First-principles data

According to GGA-PBEsol, ordered Hf₀.₂₅Zr₀.₇₅O₂ (No. 38) (+3.6% shear strain between [001] and [010]) has a ΔE vs. the undeformed cell of 1.455 meV/atom and a shear stress of 1.144 GPa.
According to GGA-PBEsol, Li2TaNbO6 (R-3) (+1% uniaxial strain along [11-20]) has a ΔE vs. the undeformed cell of 0.611 meV/atom and a uniaxial stress σ (positive in tension) of 2.187 GPa.
According to GGA-PBEsol, Li₂Zn (No. 191) has a C13 of 9.03 GPa, a C33 of 103.8 GPa, a C44 of 10.81 GPa, a Poisson's ratio from the Hill-averaged bulk and shear moduli of 0.253, a speed of sound (longitudinal, polycrystalline) of 4.475 km/s and a transverse acoustic velocity vT in polycrystalline form of 2.574 km/s.
At the DFT-LDA level, Mg₂ZnO₃ (No. 187) (+0.5% biaxial strain in the (0001) plane) shows a calculated VBM–CBM gap of 1.69 eV.
According to GGA-PBEsol, CoPdSi₂ (No. 99) has an atomic volume of 12.5 Å³ per atom.
At the PET-MAD-S 1.6+D3(BJ) (machine-learned potential) level, HfSSe (No. 12) (at 6 GPa) (remark: without LO-TO splitting) shows a maximum zone-center phonon frequency (no LO-TO splitting) of 325 cm⁻¹.
At the optB88-vdW level, HfMoSe₃Te (No. 156) shows an atomic volume of 24.7 Å³ per atom.
At the optB88-vdW level, ordered WTiSe₀.₅S₀.₅Te₃ (No. 6) (-0.75% biaxial strain in the (001) plane) shows an atomic volume of 26.1 Å³ per atom.
According to GGA-PBEsol, ordered Cd₀.₅Zn₀.₅Te (No. 156) (+1.6% biaxial strain in the (0001) plane) has a reciprocal of the direction-averaged inverse hole effective mass of 0.190 m_e, a ΔE vs. the undeformed cell of 3.668 meV/atom and an average of the two in-plane principal stresses (tension taken as positive) of 1.264 GPa.
At the GGA-PBEsol level, Zn₂In₂O₅ (No. 194) (+3% biaxial strain in the (0001) plane) shows an average of the two in-plane principal stresses (tension taken as positive) of 7.593 GPa.
At the GGA-PBE level, ordered Ge₀.₂₅Si₀.₇₅O₂ (No. 5) (+3% biaxial strain in the (001) plane) shows a ΔE vs. the undeformed cell of 3.999 meV/atom and an average of the two in-plane principal stresses (tension taken as positive) of 1.570 GPa.
At the GGA-PBEsol level, GaAlNP (No. 25) (-0.75% uniaxial strain along [100]) shows a ΔE vs. the undeformed cell of 0.514 meV/atom and a uniaxial stress σ (positive in tension) of -1.380 GPa.
At the GGA-PBE level, ordered Hg₀.₈Zn₀.₂Te (No. 119) shows a unit-cell parameter a of 4.646 Å, a cell length c of 32.84 Å, a crystal density of 7.054 g cm⁻³, a mean nearest-neighbor separation of 2.830 Å, a distance from zinc to the closest atom in its first coordination shell of 2.726 Å and a longest Zn bond length in the first coordination shell of 2.726 Å.
According to GGA-PBE, AgCuGa (No. 160) has a crystal density of 8.558 g cm⁻³, a mean nearest-neighbor separation of 2.634 Å, a unit-cell parameter a of 2.898 Å, a cell length c of 19.31 Å and an avg. NN distance at the Ga site (12 neighbors) of 2.803 Å.
At the r2SCAN meta-GGA level, Zr₂TiPtSi₄ (No. 6) (+2% biaxial strain in the (100) plane, other dimensions held) shows an electronic density of states near the Fermi level (within about 0.2 eV) of 0.422 states/eV per atom, a ΔE vs. the undeformed cell of 11.37 meV/atom and an average of the two in-plane principal stresses (tension taken as positive) of 5.322 GPa.
According to GGA-PBE, Sn5Si3C4 (Pm) has an electronic density of states near the Fermi level (within about 0.4 eV) of 0.120 states/eV per atom.